Crystal; Symmetry; Case; Method; Remark; Result
reaction N2H4* → 2 NH2* on Ru(10-15) precovered with 2.2 tmm per nm²; -; 1.35 nm² cell, tmm: trimethylenemethane; harmonic transition-state theory on RPBE//rev-vdW-DF2; "the layer has a lower arrangement that the search missed; counts from the reactant's rearranged layer; the search may have missed a lower arrangement of the layer"; log10 of the reverse rate coefficient in s⁻¹ per surface site at 300 °C, for unit coverages of the reacting species -17.8
molybdenum monophosphide; #187; interstitial nickel; PBEsol on r²SCAN geometries; not checked against measurements; Ni defect formation energy (reference: elemental bulk Ni) 2.05 eV
one Ne atom on free-standing pristine monolayer InSe; -; -; rev-vdW-DF2 on r²SCAN+rVV10 geometries; "r2SCAN+rVV10 missed its lab check on the few such cases measured; partly strain, at r2SCAN+rVV10's lattice constant"; "transition-state energy E_TS for crossing the membrane, relative to the free gas 2.35 eV; activation barrier E_a for the physisorbed species to penetrate the sheet 2.37 eV; energy barrier from the in-pore well to the highest point of the permeation path 1.41 eV"
gas-phase conversion of B(CH3)(OCH3)2 to B(OCH3)3 via protonolysis by CH3OH with release of CH4; -; -; ωB97M-V//ωB97X-D3(BJ); -; "ΔH of reaction at 298 K -124.0 kJ mol⁻¹; Gibbs free energy of the products relative to the reactants at 100 °C and 1 bar -110.1 kJ mol⁻¹; Gibbs free energy of the products relative to the reactants at 200 °C and 1 bar -106.2 kJ mol⁻¹; Gibbs free energy of the products relative to the reactants at 300 °C and 1 bar -102.2 kJ mol⁻¹; Gibbs free energy of the products relative to the reactants at 400 °C and 1 bar -98.1 kJ mol⁻¹"
sphalerite zinc telluride; -; zinc-site iridium; DD-RSH-CAM; -; PL band width W(300 K) for hole capture by the -1 state 0.33 eV
amorphous multicomponent oxide with In, Ga and Zn cations in a mole ratio of 3:2:1; -; "O atom (neighbours In at 2.13 Å (which has 5 O), In at 2.29 Å (5 O), In at 2.32 Å (6 O), In at 2.33 Å (5 O); 2.4 Å from the defect) at an O vacancy (charge 0; the missing O was bonded to 3 In; nearest metals In at 1.9 Å, In at 1.9 Å, In at 2.5 Å, In at 3.0 Å and Ga at 3.4 Å)"; HSE06 ΔSCF on r²SCAN geometries; "not checked against measurements; a learned potential made the glass"; O 1s core-level shift (CLS) from the mean O binding energy in the pristine film -0.09 eV
RuCp2 adsorbed on GaN(0001), with three F for every four top Ga atoms; -; coverage 0.95 per nm², intact; ωB97M-V//r²SCAN+rVV10; "not checked against measurements; the slab has an unscreened polarization field; a bond of the surface opens"; adsorption energy, defined as E(adsorbate/surface) − E(surface) − E(free adsorbate) -1.43 eV
the reaction Al(CH3CH(CH2)CH3)2(Cp)* → Al(CH3CH(CH2)CH3)(Cp)* + CH3CH(CH2)CH3* on Al/Cu-terminated θ-CuAl2(101); -; -; harmonic transition-state theory on r²SCAN+rVV10//rev-vdW-DF2; the same calculation in rev-vdW-DF2 missed its lab check on barriers; "log10 k_f(200 °C) in s⁻¹ 8.6; log10 k_f(300 °C) in s⁻¹ 9.3; log10 k_f(400 °C) in s⁻¹ 9.7; log10 of the reverse rate coefficient in s⁻¹ per surface site at 300 °C, for unit coverages of the reacting species 5.7; log10 of the reaction probability per gas-surface collision at 300 °C 0.0"
the reaction Pt(CH2CHCH2)2* → Pt(CH2CHCH2)* + CH2CHCH2* on Si-terminated PtSi(011) (axes b < a < c) precovered with 17.7 Pt per nm²; -; 1.58 nm² cell; rev-vdW-DF2; the surface itself rearranges; "length of the breaking Pt-C bond in the transition state 2.55 angstrom; modulus of the imaginary harmonic frequency of the transition structure on a rigid slab 71 1/cm; net atomic Bader charges summed over the adsorbate in the transition state 0.12 e; zero-point energy correction to the forward activation energy -0.03 eV"
fluorinated monoclinic HfO2(001) with 7.6 × 10¹⁴ bridging F atoms/cm²; -; "surface Hf atom (bonded to 4 O and 2 F, and to O of the adsorbate; 1.0 Å below the adsorbate-free surface's top heavy atom) beside intact adsorbed acetic acid, areal coverage of 0.95 per square nanometer"; r²SCAN on r²SCAN+rVV10 geometries; "one of several forms of this termination; the surface is metastable, as it has a lower form"; "Bader charge on Hf in the ground state 2.70 e; Q_Bader of Hf (final state, incl. core-hole charge) 2.87 e"
clean Si(111)-2×2 adatom surface; -; "reaction GeH3SiH3(g) → GeH3* + SiH3* (dissociative adsorption; GeH3 goes to the Si adatom and SiH3 to the Si rest atom) at an adatom and the nearest rest atom (bare Si and bare Si), cell cross-section 1.54 nm² parallel to the surface"; transition-state theory on rev-vdW-DF2//r²SCAN+rVV10; r2SCAN+rVV10 missed its lab check on barriers; "log10 of the reaction rate per free site in s⁻¹ from the gas at 1 Torr and 400 °C 0.6; log10 of the reaction rate per free site in s⁻¹ from the gas at 1 Torr and 600 °C 0.9; log10 of the reaction rate per free site in s⁻¹ from the gas at 1 Torr and 800 °C 1.1; log10 of the reaction rate per free site in s⁻¹ from the gas at 1 Torr and 1000 °C 1.3; log10[k(400 °C)/s⁻¹], starting from the adsorbed state 8.0; log10[k(600 °C)/s⁻¹], starting from the adsorbed state 8.8"
gas-phase conversion of WCl5F to WCl4F2 via protonolysis by HF with release of HCl; -; -; ωB97M-V//ωB97X-D3(BJ); this method missed its lab check on transition metals' reaction enthalpies; "ΔH of reaction at 298 K -40.2 kJ mol⁻¹; Gibbs free energy of the products relative to the reactants at 100 °C and 1 bar -39.1 kJ mol⁻¹; Gibbs free energy of the products relative to the reactants at 200 °C and 1 bar -38.9 kJ mol⁻¹; Gibbs free energy of the products relative to the reactants at 300 °C and 1 bar -38.7 kJ mol⁻¹; Gibbs free energy of the products relative to the reactants at 400 °C and 1 bar -38.4 kJ mol⁻¹"
isolated Na atom adsorbed on the basal plane of single-layer 1T-PtS2; -; -; transition-state theory on r²SCAN+rVV10; "this method missed its lab check on barriers; may depend on the cell and k-mesh; only a scale, as the barrier is under 3 kT"; "site-to-site jump frequency per path along the easiest direction at 250 °C 2.5e+11 s⁻¹; site-to-site jump frequency per path along the easiest direction at 400 °C 4.1e+11 s⁻¹"
platinum dialuminide; #225; one extra C atom, on a Pt site, having kicked out the Pt atom; PBEsol + defect scattering theory; "not checked against measurements; less reliable, as a host atom has left its site; another form has nearly the same energy"; residual resistivity per atomic percent in the dilute limit 17.4 μΩ cm per at.%
hafnium zirconate; #7; pair made of zirconium-site lanthanum and hafnium-site tungsten, polar orthorhombic phase, Hf and Zr in alternate (001) planes, charge -2, spin 3/2, about C1 symmetry, nucleus: O with 1 Hf at 2.05 Å, 1 W at 2.11 Å, 1 Zr at 2.18 Å and 1 La at 2.83 Å, 2.11 Å from the atom with the most spin; r²SCAN on HSE06 geometries; in a test radical the isotropic part was over 25% off the all-electron value; "isotropic hyperfine interaction with the oxygen-17 nucleus -4.97 MHz; anisotropic ¹⁷O hyperfine coupling constant b (A∥ = a + 2b) 1.77 MHz"
stack of N-terminated rock-salt TaN(111) (bottom) and fcc Ir(111) (top); -; from bottom to top, interface supercell of 3:4 surface cells, strain no more than 0.5%, close-packed rows 30° off those of the crystal before; r²SCAN + Landauer transport; "this method missed its lab check on sharp joins of pure metals; an idealized interface; a layer is distorted or partly rebuilt"; "RA product 8.48 fΩ m²; mean electron reflection coefficient for incidence from the bottom TaN layer 93.4 %; average reflection probability R for electrons incident from the upper Ir side 94.1 %; G/A (Landauer) 0.1106 ×10¹⁵ S/m²"